| Crystal | System | Method | Remark | Result |
|---|---|---|---|---|
| cubic boron nitride | Fe-on-B substitution (Fe<sub>B</sub>), charge +1, defect conc. 1E20 cm-3, w/o free-carrier scattering | r2SCAN + T-matrix and Boltzmann transport | this method missed its lab check on dopants that give free carriers; the defect's scattering is probably a little low | LTC at room temperature with the defect modelled solely by changes in interatomic force constants 528 W/(m·K) |
| atomic N adlayer on Al-terminated RuAl(100) | slab cell with a surface area of 1.07 nm² | rev-vdW-DF2 | - | eΦ at an adsorbate coverage of 0.9 per nm² 3.62 eV; average net Bader charge on each adsorbate at 0.9 nm^-2 -2.19 e; eΦ at an adsorbate coverage of 11.2 per nm² 4.31 eV; average net Bader charge on each adsorbate at 11.2 nm^-2 -2.01 e |
| O-segregated Ru(0001)/TiN(001) coincidence interface | solute coverage 1 atom per 1.01 nm², 16:11 coincidence cell, 4.3° rotation, TiN strained 3.1% and -0.2% | DFT-PBEsol | not checked against measurements; an idealized interface, with no sites tried inside the TiN | ΔE<sub>seg</sub> for the lowest-energy segregation site, bulk Ru interstitial reference (negative = attractive) -2.26 eV |
| hexagonal wurtzite AlN containing scandium on 50% of cation sites, arranged as whole columns along [0001] | fully relaxed Al<sub>24</sub>Sc<sub>24</sub>N<sub>48</sub> supercell | DFT (LDA) | - | open-circuit LA velocity along c, v<sub>L</sub>^D 7.99 km s⁻¹ |